First-principles data

Within PET-OMAD-S (machine-learned potential), tetragonal Ba₂TeSe [P4/mmm] is found to have an E_mix (ref. BaTe and BaSe, both Pm3̄m) of 31.93 meV/atom. the (112̄0) rhombohedral LaPd₂Ga surface [R3̄m] (d_slab = 6.6 Å) was studied in rev-vdW-DF2 (remark: doubtful: it includes the strain energy of another functional's geometry), where its surface formation energy equals 1.27 J/m^2. Within r²SCAN, Te incorporated on the Se sublattice (TeSe) (3-fold site) in tetragonal Co₄InSe₈ [I4̄m2] (1 out of 16) is found to have an energy of substitution of 0.23 eV. A (110) thin film of Pt₃Ag₇ (film thickness ~9 Å, {111}-oriented with respect to the parent cubic axes, Hg in place of the outermost Ag) was studied in LDA, where its work function φ equals 3.88 eV. Within GGA-PBEsol, the (100) tetragonal MgGa₂GeN₄ surface [I4̄2m] (d_slab = 11.4 Å) is found to have an electron affinity (EA) of 5.83 eV. Within LDA, hexagonal Mg₂Al₃B₁₀ [P6/mmm] is found to have an average DOS within approximately ±0.4 eV of the Fermi level of 0.103 states/eV per atom. Within r²SCAN, a neutral Ni-on-Cu antisite defect (NiCu) in tetragonal NiCu₂In [P4/mmm] (32-atom supercell, elemental reference states) is found to have an E_form of -0.11 eV. Within HSE, the (100) monoclinic ScBiS₃ surface [P2₁/m] (d_slab = 12.2 Å) is found to have an avg. NN distance rNN of 2.548 Å, a film thickness measured between the outermost atomic centers of 12.07 Å and a min. internuclear distance of 2.374 Å. Within HSE, a neutral Ag-on-Sn antisite (site 2 of 3) in La2Ag3CuSn4 [P-4m2] (30-atom cell, from the pure elements) (remark: doubtful: it includes the strain energy of another functional's geometry) is found to have an E_form of 0.30 eV. Within GGA-PBEsol, rhombohedral VSn₃S₈ [R3̄m] is found to have an average DOS within approximately ±0.4 eV of the Fermi level of 0.417 states/eV per atom, a spin polarisation in the vicinity of the Fermi level of 53.40 % and a maximum spin magnetic moment on a single atom of 0.830 μB. Within SOGGA11, Sc2AsPO6 [R3m] is found to have a Debye temperature derived from elastic moduli of 313.2 K. monoclinic SnGe₂SiSe₈ [P2] was studied in HSE, where its lattice constant a equals 6.031 Å, its lattice parameter b equals 9.657 Å and its lattice parameter c equals 6.048 Å. Within HSE, Co2Pt3Ni [P1] is found to have a net spin moment of 1.00 Bohr magnetons per atom. Within GGA-PBEsol, a neutral Si monovacancy (VSi) (9-fold site) in orthorhombic Zr₃MoSi₂ [Pmc2₁] (supercell size: 24 atoms) is found to have an average DOS within approximately ±0.4 eV of the Fermi level of 0.827 states/eV per atom. Within r²SCAN, Cd incorporated on the Au sublattice (CdAu) in triclinic Au₂Cu₁₃ [P1̄] (1 out of 4) is found to have an average DOS within approximately ±0.4 eV of the Fermi level of 0.286 states/eV per atom. Within HSE06+D3, monoclinic InRhF₆ [C2/m] is found to have a calculated energy band gap of 3.99 eV. A neutral F vacancy (next to 2 Ca) in Cs4CaF5 [I4/m] (30-atom cell, from the pure elements) was studied in r²SCAN, where its E_form equals 7.13 eV. Within r²SCAN, Mg incorporated on the Nb sublattice (MgNb) in trigonal niobium hemicarbide (Nb₂C) [P3̄m1] (1 out of 18) is found to have a lattice constant a of 3.135 Å, a lattice parameter c of 4.979 Å, an average of the 3 shortest interatomic distances from the doping site of 2.297 Å and a relative change in volume per atom of 0.129 %. Within rMS-RPBEl, cubic BaSrMg₄ [F4̄3m] is found to have an average DOS within approximately ±0.4 eV of the Fermi level of 0.802 states/eV per atom. Within HSE, the (010) surface of Hg2Zn2S3Se [Cm] (10.0 Å film) is found to have an electron affinity (EA) of 4.14 eV. Cd incorporated on the Ga sublattice (CdGa) (12-fold site) in rhombohedral YGa₃ [R3̄m] (1 out of 36) was studied in r²SCAN, where its lattice constant a equals 6.268 Å, its lattice parameter c equals 20.36 Å, its average of the 12 shortest interatomic distances from the doping site equals 3.026 Å and its relative change in volume per atom equals 0.656 %. Sr substituting for Cd in Cu2CdSnTe4 [I-42m] (1 in 4) was studied in HSE (remark: doubtful), where its energy of substitution equals -1.58 eV. Se incorporated on the O sublattice (SeO) (site 4 of 6) in orthorhombic zirconium tungstate (ZrW₂O₈) [Pmn2₁] (1 out of 32) was studied in HSE, where its energy of substitution equals 2.98 eV. the (110) tetragonal CuAu₅Sn₄ surface [I4] (d_slab = 17.8 Å) was studied in BLYP, where its average DOS within approximately ±0.2 eV of the Fermi level equals 0.388 states/eV per atom.